crystal & system & theory & remark & result \\
\hline
clean Mo(110) surface & reaction Mo-[C5H13O2Si]* + MoO2Cl2 → Mo-MoOCl2(O[C5H13O2Si])* at a full inhibitor layer of trimethoxy(propyl)silane (bound by Si(nPr)(OMe)3 → SiC5H13O2* + CH2O* + ½ H2; 2.0 per nm²), simulation cell cross-section 1.54 nm² & rev-vdW-DF2//r²SCAN+rVV10 & not checked against measurements; the top may be a constrained point on the way into the layer & transition-state energy relative to the separated reactants -0.49 eV \\
a-SiO$_2$ with a surface OH coverage of 4.1 per nm² & reaction O-H* + Hf(OiPr)4 → O-Hf(OiPr)3* + iPrOH (Hf(OiPr)4 = tetraisopropoxohafnium) at a full inhibitor layer of bis(dimethylamino)dimethylsilane (bound by SiMe2(NMe2)2 + H* → SiC4H12N* + C2H7N; 2.1 per nm²), less one molecule per cell,, simulation cell cross-section 1.45 nm² & r²SCAN+rVV10 & not checked against measurements; an unconfirmed saddle; one patch of a glass that a learned potential made; the reference layer relaxed to a lower form; the slab has a lower form & transition-state energy relative to the separated reactants -0.98 eV; E$_{TS}$(inhibited) − E$_{TS}$(uninhibited), each at its best site 0.34 eV \\
bare Ru(0001) & reaction RuO4 → RuO3* + O* at a full inhibitor layer of pyridine (bound by pyridine → pyridine*; 2.5 per nm²), less one molecule per cell,, 1.57 nm² cell & r²SCAN+rVV10 & not checked against measurements; from a constrained structure, not a true saddle & transition-state energy relative to the separated reactants -5.55 eV; E$_{TS}$(inhibited) − E$_{TS}$(uninhibited), each at its best site -0.29 eV \\
ScF3(100) at its fivefold site & ligand transfer F* + BCl3 → Cl* + BFCl2, which hands Cl to a top Sc atom (originally bonded to 5 F), 1.62 nm² cell & rev-vdW-DF2//r²SCAN+rVV10 & r2SCAN+rVV10 missed its lab check on barriers; a higher saddle may lie on the way; a lower path may exist; the saddle covers only a later part of the step & transition-state energy relative to the separated reactants -0.69 eV \\